Simulation summary

According to vdW-DF3-opt2, hexagonal Ba$_{2}$CuAu (space group P6$_{3}$/mmc) has a ΔE$_{f}$ of -0.4 eV atom⁻¹.
At the SevenNet-0 (machine-learned potential) level, AgTaF6 (space group P42/mcm) shows a ΔE$_{f}$ of -2.7 eV atom⁻¹.
According to vdW-DF3-opt1, HgZn5S3Te3 (space group P3m1) has a ΔE$_{f}$ of -0.5 eV atom⁻¹.
According to HSE06 hybrid DFT, tetragonal Na$_{2}$AuH$_{5}$ (space group I4mm) has a ΔE$_{f}$ of -0.1 eV atom⁻¹.
According to HSE06 hybrid DFT, tetragonal Mg$_{3}$Pt$_{2}$Cu (space group P4/mmm) has a ΔE$_{f}$ of -0.7 eV atom⁻¹.
At the DFT-LDA level, trigonal PbSi$_{4}$C$_{5}$ (space group P3m1) shows a ΔE$_{f}$ of 0.3 eV atom⁻¹.
At the DFT (PBEsol) level, tetragonal Sc$_{2}$ZrPd$_{3}$ (space group P4/mmm) shows a ΔE$_{f}$ of -0.8 eV atom⁻¹.
At the DFT (PBEsol) level, triclinic AgCuCdSnSeS$_{3}$ (space group P1) shows a ΔE$_{f}$ of -0.4 eV atom⁻¹.
According to optB86b-vdW, hexagonal SrPdSi (space group P6$_{3}$/mmc) has a ΔE$_{f}$ of -0.7 eV atom⁻¹.
At the DFT-LDA level, orthorhombic CoGaAl$_{2}$ (space group Cmcm) shows a ΔE$_{f}$ of -0.4 eV atom⁻¹.
At the DFT-LDA level, tetragonal Si$_{2}$Sn (space group P4/nmm) shows a ΔE$_{f}$ of 0.3 eV atom⁻¹.
At the HSE06 hybrid DFT level, BaHfSb2 (space group R-3m) shows a ΔE$_{f}$ of -0.9 eV atom⁻¹.